{"formula": "Ca3TbAlTi3O12", "sg": "Pc, No. 7", "xc": "B3LYP", "D_calc [g/cm3]": 4.79, "ΔE vs. competing phases [meV atom⁻¹]": 31}
{"formula": "ScGeBO5", "sg": "C2/c, No. 15", "xc": "r2SCAN", "volume per atom [A^3/atom]": 9}
{"formula": "Y2BO3N(10-10) surface", "sg": "P3m1, No. 156", "xc": "r2SCAN", "surface energy [J/m^2]": 1.2}
{"formula": "WCoBe(121) surface", "sg": "Imma, No. 74", "xc": "r2SCAN", "work function Φ [eV]": 4.7}
{"formula": "Sc3VO6", "sg": "R-3", "case": "(21-34) surface", "xc": "r2SCAN", "surface energy [J/m^2]": 1.4}
{"formula": "BiV3O6", "sg": "P21/c, No. 14", "xc": "r²SCAN+U+rVV10", "largest atomic magnetic moment [μ_B]": 1.53, "magnetic energy difference ΔE = E_other − EFM (lowest-energy other order) [meV per magnetic atom]": -19}
{"formula": "SrGeO2", "sg": "P4/n", "xc": "r2SCAN", "calculated Eg^dir [eV]": 1.91}
{"formula": "Fe2Au5As3", "sg": "P1", "xc": "r²SCAN+rVV10", "formation energy from the elements [eV/atom]": 0.1}
{"formula": "MgOsH8", "sg": "I-4, No. 82", "xc": "r2SCAN", "volume per atom [A^3/atom]": 8}
{"formula": "Bi3InTe6", "sg": "P-3m1, No. 164", "xc": "r²SCAN+rVV10", "volume per atom [A^3/atom]": 33}
{"formula": "ScTa3", "sg": "P4/mmm", "xc": "r2SCAN", "remark": "the magnetic order is undecided", "largest atomic magnetic moment [μ_B]": 0.63, "saturation magnetic polarisation Js [T]": 0.02, "magnitude of the spin polarisation P at the Fermi energy [%]": 1, "magnetic energy difference ΔE = E_other − EFM (lowest-energy other order) [meV per magnetic atom]": -4}
{"formula": "Cu3FeO6", "sg": "Ia-3, No. 206", "xc": "r²SCAN+U", "D_calc [g/cm3]": 5.66, "ΔE vs. competing phases [meV atom⁻¹]": 172, "density of states at the Fermi level [per eV per atom]": 0.21}